monoclinic Y₃Ag₂Si₄ (C2/m) | GGA-PBEsol (remark: without LO-TO splitting) | highest zone-center phonon frequency: 421 cm-1
rhombohedral TiNb₂Mo₄Al (R3̄m) | PET-OMat-S (machine-learned potential) (remark: without LO-TO splitting) | highest zone-center phonon frequency: 303 cm-1
tetragonal SrLaGe₄ (I4̄m2) | PET-OMAD-S (machine-learned potential) (remark: without LO-TO splitting) | highest zone-center phonon frequency: 262 cm-1
LaIrAs2 (R-3m) | PET-OMat-S (machine-learned potential) (remark: without LO-TO splitting) | highest zone-center phonon frequency: 207 cm-1
IrCo2AgAl4 (R-3m) | SevenNet-l3i5 (machine-learned potential) (remark: without LO-TO splitting) | highest zone-center phonon frequency: 337 cm-1
tetragonal Y₂ScAu₂ (P4/mbm) | PET-OMAD-S (machine-learned potential) (remark: without LO-TO splitting) | highest zone-center phonon frequency: 167 cm-1
orthorhombic Zr₂Co₂Al (Immm) | GGA-PBEsol (remark: without LO-TO splitting) | highest zone-center phonon frequency: 372 cm-1
orthorhombic LaPt₂Ge (Cmcm) | GGA-PBEsol (remark: without LO-TO splitting) | highest zone-center phonon frequency: 250 cm-1